First-principles data

| Formula | Symmetry | Theory | Result |
|---|---|---|---|
| ordered Zn<sub>0.25</sub>Cd<sub>0.75</sub>Se | Amm2 | HSE06 | density 5.165 g/cm³; mean distance to the nearest neighbour 2.564 Å; lattice constant a 4.276 Å; lattice constant b 10.54 Å; lattice constant c 10.25 Å; mean distance from Zn to its 4 nearest neighbours 2.511 Å |
| Ta3V3Si2 | R32 | r²SCAN | density 10.58 g/cm³; mean distance to the nearest neighbour 2.521 Å; lattice constant a 6.935 Å; lattice constant c 8.498 Å; mean distance from V to its 14 nearest neighbours 2.848 Å; mean distance from Ta to its 14 nearest neighbours 2.852 Å |
| Ba2UMnS6 | Fm-3m | PBEsol | density 5.310 g/cm³; mean distance to the nearest neighbour 2.627 Å; lattice constant a 9.833 Å; mean distance from S to its 2 nearest neighbours 2.458 Å |
| Na2CdBrCl3 | Amm2 | PBEsol | density 3.210 g/cm³; mean distance to the nearest neighbour 2.699 Å; lattice constant a 3.919 Å; lattice constant b 11.54 Å; lattice constant c 7.885 Å; mean distance from Br to its 4 nearest neighbours 2.875 Å |